Calculated properties

formula & space group & system & method & remark & result \\
\hline
cubic Sc2O3 & Ia-3 & Al on Sc's site next to N on O's site, charge +4, C1 symmetry, local vibrational mode: the 2nd highest of 6 found about its light atoms, an asymmetric O-N-O stretch & HSE06 at r²SCAN's lattice & its lab check passed, but had no case like this & harmonic wavenumber 1176 cm⁻¹ \\
molybdenum phosphide MoP & #187 & Mn incorporated on the P sublattice (MnP) & DFT-r2SCAN & - & net Bader charge of manganese 0.32 e; μ(Mn) 3.37 Bohr magnetons; defect relaxation volume 3.3 Å^3; shortest Mn-Mo interatomic distance 2.54 Å; shortest Mn-P interatomic distance 3.11 Å \\
OH-functionalized amorphous SiO2 at 4.1 OH/nm² & - & etch step (*O)2SiF2 + ClF3(g) → (*O)SiF3 + *OClF2 (ClF3 breaking the Si-O back bond; once the site has reacted with 1 HF), at the silicon atom that originally has 1.57 and 1.58 Å Si-F bonds and 1.60 and 1.61 Å Si-O bonds, losing the 1.61 Å bond, 1.45 nm² per cell & transition-state theory on RPBE//r²SCAN+rVV10 & r2SCAN+rVV10 missed its lab check on barriers; a higher saddle may lie on the way; a lower path may exist; one patch of a glass that a learned potential made; one site of one small amorphous model; the surface is metastable, as it has a lower form & log10 of the forward rate per vacant site (s⁻¹) from the gas at a reactant partial pressure of 1 Torr and 25 °C -19.3; log10 of the forward rate per vacant site (s⁻¹) from the gas at a reactant partial pressure of 1 Torr and 250 °C -10.9; log10 of the forward rate per vacant site (s⁻¹) from the gas at a reactant partial pressure of 1 Torr and 600 °C -6.3 \\
intermetallic Ni3Al & #221 & S interstitial (S_i), preferred site, S with 6 Ni nearest neighbors, H2S as S source and H2 as by-product & DFT-r2SCAN & not checked against measurements; run without spin, though r2SCAN would give the crystal moments & solution energy without ZPE correction 1.47 eV; zero-point-corrected energy of solution ΔE_sol 1.42 eV \\
gas-phase dissociative electron attachment e⁻ + Co(C2Me2)(CO)2(NO) → Co(C2Me2)(CO)2 + NO⁻ & - & C2Me2: 2-butyne & PBE0-D3(BJ)//ωB97X-D3(BJ) & not checked against measurements & thermochemical reaction threshold ΔE(0 K) 0.82 eV \\
oxidative attack of H2O2 on the Si–Si bond of the SiGe model cluster SiF3-Si(GeH3)3 in aqueous solution & - & stepwise oxidation mechanism, 3 additional explicit waters, etchant concentration 1 mol/L & PBE0-D3(BJ)/SMD//B3LYP-D4 & this method missed its lab check; the change with temperature is unreliable & per-bond log10 TST rate (rate in s⁻¹) for 1 M etchant at T = 80 °C 3.7 \\
reaction Ni(iPr-dad)2* → Ni(iPr-dad)* + iPr-dad* on Ni/Si-terminated NiSi(111) precovered with 3.9 CH3 per nm² & - & 1.54 nm² cell, iPr-dad: 1,4-diisopropyl-1,4-diazabutadiene & rev-vdW-DF2 & this method missed its lab check on clean surfaces' barriers; the clean surface's value is doubtful; DFT didn't follow the whole path; it binds differently on the clean surface & transition-state destabilization relative to the clean surface, both energies referenced to the gas (positive = less stable) 2.43 eV \\
titanium silicide TiSi2 & #63 & vacancy-mediated Ni diffusion, on the Ti site, paired with a V_Ti, axes a < c < b & PBEsol on r²SCAN geometries & the same calculation in r2SCAN missed its lab check & activation energy of diffusion at a fixed vacancy concentration 3.52 eV \\
ordered Hf0.5Zr0.5O2 & #2 & Cd incorporated on the Zr sublattice (CdZr), alloy with ordered site occupancies & r²SCAN with HSE06 band edges + a polaron self-interaction correction & the host's gap may be too narrow; the carriers probably lie mostly on the host's atoms & (-/2-) CTL above the VBM 1.25 eV; (-/2-) CTL below the CBM 4.12 eV \\
substitutional In on the Ta site in amorphous Ta50C25N25 & - & site-averaged & DFT-r2SCAN & not checked against measurements; a learned potential made the glass & substitutional energy with respect to bulk indium and bulk tantalum 3.15 eV \\
dissociation of adsorbed HCl into adsorbed Cl and H on the Si-terminated CoSi2(111) surface precovered with 5.4 N per nm² & - & 1.12 nm² surface supercell & RPBE//rev-vdW-DF2 & not checked against measurements; the surface itself rearranges; the layer rearranges into a lower form than its reference; an adsorbed state may be short-lived; only a state on top of the layer, and a chemisorbed one may have been missed; may include a further rebuilding of the surface; the layer is metastable & reaction energy with each species adsorbed separately -0.81 eV \\
decomposition of adsorbed Rh(CH2CHCH2)(CO)2 to adsorbed Rh(CO)2 and adsorbed CH2CHCH2 on Rh(211) with 7.5 preadsorbed O atoms per nm² & - & 1.07 nm² surface supercell & rev-vdW-DF2 & this method missed its lab check on clean surfaces' barriers; the layer rearranges into a higher form than its reference, and a lower one may exist; it binds differently on the clean surface; the clean surface's value is doubtful & transition-state destabilization relative to the clean surface, both energies referenced to the gas (positive = less stable) 2.10 eV \\
ferroelectric o-phase (Pca21) ZrO2 (001) layer between two grounded Ti (0001) contacts & - & single-domain film of 8 cation planes, atomically sharp contacts to hcp titanium strained to match it, polarization with respect to the cubic fluorite phase & PBEsol with a finer k-mesh on r²SCAN+rVV10 geometries & the same calculation in r2SCAN+rVV10 missed its lab check; includes any change in the interface's bonding & switching-induced shift of the electron injection barrier (P away from minus toward the electrode) 0.30 eV \\
amorphous Ga2O3 & - & Ga atom (with a share of the trapped electrons; neighbours O at 1.92, 1.95 and 1.97 Å; H at 1.95 Å; nearest metal Ga at 2.48 Å; 1.46 Å from the defect) at an O vacancy holding one H (charge -1; as H on metal; the missing O was bonded to 3 Ga; nearest metals Ga at 1.5 Å, Ga at 1.8 Å, Ga at 2.2 Å, Ga at 3.3 Å and Ga at 3.4 Å) & HSE06 on r²SCAN geometries & such values missed their lab check; a learned potential made the glass; metals trap two of the electrons & ⁷¹Ga quadrupolar coupling constant C_Q -24.4 MHz; quadrupolar asymmetry 0.44 \\
gas-phase reaction HfCl3F + HF → HfCl2F2 + HCl & - & - & PW6B95-D3(BJ)//ωB97X-D3(BJ) & the same calculation in ωB97M-V missed its lab check on activation energies & activation enthalpy at 298 K relative to the separated reactants on the singlet surface -3.3 kJ/mol \\
amorphous InGaZnO4 (cooled at 3 K/ps) & - & In atom (neighbours O at 2.04, 2.14, 2.28, 2.41 and 2.58 Å; H at 1.78 Å; nearest metal In at 3.14 Å; 1.78 Å from the defect) at an O vacancy with one H 3.6 Å away (charge -1; as H on metal; the missing O was bonded to 2 In and 1 Zn; the metals nearest to the vacant site are Zn at 1.4 Å, Ga at 1.5 Å, In at 2.4 Å, Zn at 2.9 Å and Zn at 3.5 Å) & r²SCAN ΔSCF & not checked against measurements; a learned potential made the glass; metals trap two of the electrons, and in HSE06 such forms are almost never as stable as charge +1; without the cell's charged background, about 0.2 eV higher per unit of positive charge & indium 3d core-level binding energy minus its mean value in the film without defects 0.22 eV \\
GaP(110), otherwise clean & - & reaction Ga(CH3)2* → GaCH3* + CH3* (decomposition of an adsorbed fragment; the group's CH3 moves to a surface Ga atom that is bonded to its site, and its Ga atom bonds to a surface Ga atom that is bonded to its site) at two bonded surface atoms (Ga-CH3 and P-Ga(CH3)2), 1.25 nm² surface cell & r²SCAN+rVV10 & - & zero-point vibrational energy correction to the activation barrier -0.01 eV; zero-point correction to the reaction energy 0.01 eV \\
gas-phase reaction Mo(MeCp)(CO)2(NO) + Si(NH2)4 → Mo(NHSi(NH2)3)(CO)2(NO) + MeCpH & - & second reactant: a molecular model of an amino group; surface modeled: silicon nitride; MeCpH: 1-methylcyclopentadiene & transition-state theory with Eckart tunneling on PW6B95-D3(BJ)//ωB97X-D3(BJ) (ωB97X-V for some structures) & not checked against measurements; another of the model's groups binds in the highest saddle, which may lie too low & log10 k_HPL at 100 °C (k in cm³/molecule/s) -30.6; log10 k_HPL at 200 °C (k in cm³/molecule/s) -27.6; log10 k_HPL at 300 °C (k in cm³/molecule/s) -25.6; log10 k_HPL at 400 °C (k in cm³/molecule/s) -24.1 \\
hydroxylated tetragonal SrTiO3(001) surface with SrO termination in reconstructed form, carrying OH that bridge two Sr and lattice OH, after 6.6 OH per nm² were exchanged for F & - & surface unit cell of 1.21 nm² & r²SCAN+rVV10 & - & valence band edge of the top half of the slab, referenced to the vacuum level -6.39 eV; CBM of the slab's upper half vs. vacuum -3.77 eV \\
elementary step CH3OH* → CH2OH* + H* on the Ru(10-15) surface precovered by 2.4 Me-amd nm⁻² & - & 1.69 nm² cell, Me-amd: N,N'-dimethylacetamidinate & RPBE//rev-vdW-DF2 & - & reverse Ea relative to isolated adsorbed products 0.75 eV \\
In-Zn-O in the amorphous phase (In:Zn at. ratio 1:3) & - & Zn atom (bonded to 4 O; 2.67 Å from the defect) at an O vacancy (charge +2; the missing O was bonded to 1 In and 3 Zn; nearest metals Zn at 2.4 Å, In at 2.4 Å, Zn at 2.5 Å, Zn at 2.7 Å and Zn at 2.9 Å) & DFT-r2SCAN & such values missed their lab check; a learned potential made the glass & C_Q(⁶⁷Zn) 24.4 MHz; quadrupolar asymmetry 0.32 \\
Ga-Zn-O in the amorphous phase (Ga:Zn at. ratio 1:1) & - & Ga atom (bonded to 4 O; 3.46 Å from the defect) at an O vacancy (charge 0; the missing O was bonded to 2 Ga and 1 Zn; nearest metals Ga at 1.5 Å, Ga at 1.7 Å, Ga at 3.5 Å, Ga at 3.6 Å and Zn at 3.6 Å) & DFT-r2SCAN & not checked against measurements; a learned potential made the glass; includes a lasting rearrangement of the glass; with the core hole its sign may differ & initial-state Ga 1s core-level shift (CLS) from the mean Ga binding energy in the defect-free film 0.40 eV; initial-state Ga 1s core-level binding energy shift relative to the same atom in the defect-free structure 0.04 eV \\
gaseous TaClBr4 & - & name: tetrabromochlorotantalum & G0W0@ωB97X-D3(BJ)//ωB97X-D3(BJ) & not checked against measurements & binding energy of occupied level 1, counted from the highest, with levels of like energy grouped 10.3 eV; binding energy of occupied level 2, counted from the highest, with levels of like energy grouped 10.8 eV; binding energy of occupied level 3, counted from the highest, with levels of like energy grouped 11.1 eV; binding energy of occupied level 4, counted from the highest, with levels of like energy grouped 11.2 eV; binding energy of occupied level 5, counted from the highest, with levels of like energy grouped 12.2 eV; binding energy of occupied level 6, counted from the highest, with levels of like energy grouped 12.5 eV \\
h-BN & - & B vacancy (VB), total magnetic moment 2 μB for q = -1 and 1 μB for q = -2 & DD-r²SCAN & - & mass-weighted displacement ΔQ between charge states -1 and -2 5.56 amu^½ Å; max. atomic displacement, -1/-2 1.01 Å \\
Si–N bond rupture upon H3PO4 attack on the silicon nitride model compound Si(NH2)2(OH)-NHSiH3 in aqueous media & - & cluster-continuum, 1 added explicit waters, etchant at 1 M, addition–elimination via an adduct & PBE0-D3(BJ)/SMD//B3LYP-D4 & this method missed its lab check & G(reactant complex) − G(separated reactants) at 25 °C -34.7 kJ/mol; free energy of intermediate 1 (adduct) at 25 °C with respect to the separated reactants -70.2 kJ/mol; ΔG(separated reactants → TS2) at 25 °C with 2 H transfers in TS2 -41.0 kJ/mol; relative Gibbs energy of the adduct INT2 (25 °C, separated reactants as zero) -49.9 kJ/mol; Gibbs energy ΔG of transition state 3 (hydrogen transfer step) with respect to infinitely separated reactants at 25 °C -37.1 kJ/mol; ΔG(separated reactants → adduct IM3) at 25 °C -52.0 kJ/mol \\
polar orthorhombic (Pca21) HfO2 with S on 3.12% of the anion sites & - & stress-free, Hf32O62S2 cell, uniform polarization reversal with oxygen crossing the cation planes, through Pbcm & HSE06 on r²SCAN+rVV10 geometries & not checked against measurements & ferroelectric switching energy barrier 142.2 meV per formula unit \\
amorphous InGaZnO_x (In/Ga/Zn molar ratio 1/1/2) & - & Zn atom (bonded to 4 O; 3.21 Å from the defect) at an O vacancy holding two H (charge 0; as two H on metals; the missing O was bonded to 2 In and 2 Zn; nearest metals Zn at 1.8 Å, In at 2.2 Å, In at 2.4 Å, Zn at 2.6 Å and Ga at 3.3 Å) & DFT-r2SCAN & such values missed their lab check; a learned potential made the glass & C_Q(⁶⁷Zn) -23.9 MHz; quadrupolar asymmetry 0.71 \\
diamond (C) & - & substitutional Ag atom (AgC), total magnetic moment 2 μB for q = -1 and 1 μB for q = -2 & HISS & the spin is unsure; such values missed their lab check & E_rel (q = -1, from the q = -2 geometry) 0.13 eV; Huang–Rhys factor in charge state -1, starting from the geometry of charge state -2 3.4; ħω_eff, charge state q = -1, along the -1/-2 configuration coordinate 39 meV; E_rel (q = -2, from the q = -1 geometry) 0.13 eV; Huang–Rhys factor in charge state -2, starting from the geometry of charge state -1 3.2; ħω_eff, charge state q = -2, along the -1/-2 configuration coordinate 40 meV \\
amorphous In-Ga-Zn oxide (In:Ga:Zn = 1:3:2) & - & Ga atom (bonded to 4 O; 3.91 Å from the defect) at an O vacancy (charge 0; the missing O was bonded to 1 In, 1 Ga and 2 Zn; nearest metals In at 1.5 Å, Zn at 1.8 Å, Ga at 2.0 Å, Zn at 2.5 Å and Ga at 3.6 Å) & DFT-r2SCAN & not checked against measurements; a learned potential made the glass; with the core hole its sign may differ & initial-state Ga 1s core-level shift (CLS) from the mean Ga binding energy in the defect-free film -0.43 eV; initial-state Ga 1s core-level binding energy shift relative to the same atom in the defect-free structure 0.35 eV \\
reactant complex of the gas-phase silylation MoH2Cp2 + Si2Cl6 → MoH(SiCl3)Cp2 + SiHCl3 & - & calculated as a singlet & PBE0-D3(BJ)//ωB97X-D3(BJ) & not checked against measurements & enthalpy relative to the separated reactants at 298 K -20.7 kJ/mol \\
thermal MoF6–SiH3Cl ALD cycle for MoSi2 on the Mo/Si-terminated (110) face of tetragonal MoSi2 & - & doses: 10 Pa for 2 s then 100 Pa for 10 s, with 5 s purges & a mean-field microkinetic model on rev-vdW-DF2 (worse than guessing on published processes) & this model missed its lab check; some by-products' volatility is assumed; saturation is unsure, as dense layers rebuild the surface; the precursor may go on decomposing, so the real window may end far lower; the film may be impure; by-products leave only because the model's crowding weakens their binding; the window has gaps; a dose's limit may be the assumed depth at some temperatures & lowest deposition temperature within the ALD window, scanned from 50 to 400 °C 75 °C; upper temperature limit of the ALD window (scanned from 50 to 400 °C) 400 °C \\
cubic Y2O3 & Ia-3 & Ca on Y's site next to a vacancy of O, charge -1, on the Y site with 6 O at 2.28 Å, atom: Y with 5 O at 2.22 to 2.37 Å, 2.3 Å from the defect & DFT-r2SCAN & leaves out electrons in basins with no nucleus & ground-state Bader charge of Y 1.79 e; shift in the QTAIM atomic charge of Y from its value in the defect-free crystal -0.41 e \\